Computed values

We ran HSE06 on aluminum incorporated on the silicon sublattice in alpha-quartz SiO2 (space group P3_221, no. 154) (charge +1, spin 1, about C2 symmetry, nucleus: Si with 4 O at 1.59 to 1.69 Å, 1.69 Å from the atom with the most spin, mean of 2 alike) (remark: HSE06, which gave the structure, may spread the hole too far; the isotropic part lacks core polarization) and found that its ²⁹Si Fermi contact term is 14.2 MHz and its A_dip(²⁹Si) (A∥ = A_iso + 2A_dip) is 0.36 MHz.
We ran r2SCAN+rVV10//rev-vdW-DF2 on conversion of the ring species cyclo[CH(SiCl3)CHCHCHCH]* to cyclo[CH(SiCl2)CHCHCHCH]* with release of Cl* onto Co/Si-terminated CoSi(100) (remark: not checked against measurements; the slab's lower magnetic state isn't used) and found that its reaction energy with each species adsorbed separately is -1.20 eV.
When the reaction Mo(CO)6 → Mo(CO)5* + CO at a full inhibitor layer of butylamine (bound by BuNH2 → C4H11N*; 1.7 per nm²) on amorphous Si3N4 with 4.3 NH2 and 4.3 NH per nm² (1.16 nm² cell, gas at 10 Pa) is calculated with transition-state theory on optB88-vdW//r2SCAN+rVV10 (remark: not checked against measurements; its edge-sharing tetrahedra may be unusually reactive; one patch of a glass that a learned potential made; the reference layer relaxed to a lower form; the slab has a lower form; with estimated vibrations), the kB T² d ln k/dT for the reaction from the adsorbed state at 250 °C is 1.02 eV, the log10 of the rate constant from the adsorbed state in s⁻¹ at 250 °C is 2.7, the log10 of the reverse rate constant in s⁻¹ at 250 °C is 5.3, the −kB d ln k_des/d(1/T) of the gaseous product at 250 °C is 0.23 eV, the log10 of the rate coefficient for desorption of the gaseous product in s⁻¹ at 250 °C is 12.2 and the lg of the reactive collision probability at the surface at 250 °C is -7.3.
We ran HSE06-D3(BJ)//r2SCAN+rVV10 on the reaction H* + H* → H2(g) (recombinative desorption) at the two atoms of one dimer (Si-H and Si-H) on otherwise clean Si(001)-2×1 with one Sb atom in the nearest like top site not bonded to the site (cell cross-section 2.36 nm² parallel to the surface) (remark: r2SCAN+rVV10 missed its lab check on barriers) and found that its activation energy barrier (Ea) is 2.54 eV and its backward barrier from the adsorbed products is 0.53 eV.
When a surface O atom (bonded to 3 Hf, and to Hf of the adsorbate; 2.1 Å below the adsorbate-free surface's top heavy atom) beside the adsorbed product of the step O-H* + (O)2Hf(NMe2)2* → (O)3Hf(NMe2)* + HNMe2 (earlier: Hf(NMe2)4 binds at O-H and loses NMe2 as HNMe2, then the grafted group loses NMe2 as HNMe2 to another O-H) on hydroxylated monoclinic HfO2(-111), with 2.3 terminal OH and 2.3 bridging OH per nm² (coverage 0.76 per nm²) is calculated with PBEsol ΔSCF on r2SCAN+rVV10 geometries (remark: its lab check passed, but had no case like this; the product may have lower forms), the O 1s core-electron binding energy (CEBE) from the adsorbate-free substrate's vacuum level on a scale anchored to one measured line is 534.90 eV and the XPS chemical shift of O 1s from the substrate component is -0.45 eV.
When Heusler LuCu2In (space group Fm-3m, no. 225) ((110) surface orientation, [1-10] transport direction, no grain boundaries, purely diffuse surface scattering) is calculated with r2SCAN + a Boltzmann size-effect model (remark: not checked against measurements; its bulk resistivity comes from a calculation that missed its lab check), the resistivity at 295 K for a film thickness of 5 nm is 28.6 micro-ohm cm, the resistivity at 295 K for a film thickness of 10 nm is 21.9 micro-ohm cm and the resistivity at 295 K for a film thickness of 20 nm is 17.9 micro-ohm cm.
When the reaction [C4H4N]* + Hf(NMe2)4 → NMe2* + [C4H4N]Hf(NMe2)3* (Hf(NMe2)4 = tetrakis(dimethylamido)hafnium) at a full inhibitor layer of pyrrole (bound by pyrrole → C4H4N* + ½ H2; 4.0 per nm²), less one molecule per cell, on bare Cu(111) (1.48 nm² cell, gas at 10 Pa) is calculated with transition-state theory on r2SCAN+rVV10 (remark: not checked against measurements; the product can fall back, so it assumes a further step that takes 1 s; with estimated vibrations), the log10 of the net rate per site in s⁻¹ at 150 °C, ignoring competing reactions is -3.1, the log10 of the net rate per site in s⁻¹ at 250 °C, ignoring competing reactions is -6.0 and the log10 of the net rate per site in s⁻¹ at 350 °C, ignoring competing reactions is -8.0.
We ran HSE06 + transition-state theory with a kT/h prefactor on nitrogen vacancy (V_N) in the vicinity of the Si2N2O/Si(001) interface (1.4 Å into the amorphous Si2N2O from interface 1, total charge +2, reaction: H in the N vacancy → the vacancy + H on a nearby anion) (remark: one path at one site in one model; not checked against measurements) and found that its log10 of the ZPE-corrected forward rate constant in s⁻¹ at 125 °C is -5.3 and its log10 of the ZPE-corrected forward rate constant in s⁻¹ at 400 °C is 2.4.